Simulation summary

We ran GGA-PBEsol on Y2MgSn (Fm-3m) (wavelength: 633, thickness: 10) and found that its chroma C* is 2, its share of sunlight that a flat surface absorbs is 44 %, its transmittance of daylight through a film 10 nm thick is 22 %, its width of the hyperbolic range of photon energy is 0.00 eV, its contrast of the reflectance between polarisations at 633 nm is 0 points and its mean absorption of a small sphere in water from 400 to 700 nm is 14.1 μm² per μm³.

When CdLaSrH (P4/nmm) (wavelength: 633, thickness: 10) is calculated with r²SCAN, the chroma C* is 14, the share of sunlight that a flat surface absorbs is 45 %, the share of daylight that a film 10 nm thick passes is 46 % and the width of the hyperbolic range of photon energy is 0.00 eV.

We ran r2SCAN+rVV10 on Nb8Pd (Fmmm) (wavelength: 633, thickness: 10) and found that its chroma C* is 3, its share of sunlight that a flat surface absorbs is 30 %, its transmittance of daylight through a film 10 nm thick is 20 %, its width of the hyperbolic range of photon energy is 0.00 eV and its contrast of the reflectance between polarisations at 633 nm is 5 points.

When CsCl-type HgMg (wavelength: 633, thickness: 10) is calculated with GGA-PBE, the chroma C* is 10, the share of sunlight that a flat surface absorbs is 12 %, the transmittance of daylight through a film 10 nm thick is 35 %, the width of the hyperbolic range of photon energy is 0.00 eV and the contrast of the reflectance between polarisations at 633 nm is 0 points.

We ran GGA-PBEsol on Ga5PdBa3 (P-62m) (wavelength: 633, thickness: 10) and found that its chroma C* is 13, its share of sunlight that a flat surface absorbs is 44 %, its transmittance of daylight through a film 10 nm thick is 48 %, its width of the hyperbolic range of photon energy is 0.00 eV, its contrast of the reflectance between polarisations at 633 nm is 31 points and its mean absorption of a small sphere in water from 400 to 700 nm is 22.9 μm² per μm³.

When Al2Zn2Ca (I4/mmm) (wavelength: 633, thickness: 10) is calculated with GGA-PBEsol, the chroma C* is 6, the share of sunlight that a flat surface absorbs is 36 %, the share of daylight that a film 10 nm thick passes is 16 % and the width of the hyperbolic range of photon energy is 0.00 eV.

We ran GGA-PBE on Hg3Ge (R-3m) (wavelength: 633, thickness: 10) and found that its chroma C* is 1, its share of sunlight that a flat surface absorbs is 50 %, its transmittance of daylight through a film 10 nm thick is 64 %, its width of the hyperbolic range of photon energy is 1.58 eV and its contrast of the reflectance between polarisations at 633 nm is 69 points.

When Al2Pt2Mg (P-3m1) (wavelength: 633, thickness: 10) is calculated with GGA-PBEsol, the chroma C* is 14, the share of sunlight that a flat surface absorbs is 40 %, the transmittance of daylight through a film 10 nm thick is 40 %, the width of the hyperbolic range of photon energy is 0.00 eV, the contrast of the reflectance between polarisations at 633 nm is 1 points and the mean absorption of a small sphere in water from 400 to 700 nm is 18.7 μm² per μm³.